Simulation summary

Calculations on Y6Au2TeSe3 (C2/m, #12) with r2SCAN+rVV10 yield a ħω_p (intraband, unscreened) of 2.71 eV, a minimum unscreened plasma energy over polarizations of 2.31 eV, a lowest plasmon excitation energy of 14.89 eV, a solar absorptance αs (opaque) of 55 %, a VLT (10 nm film) of 50 % and a width of the energy range where the principal components of Re ε differ in sign of 0.00 eV.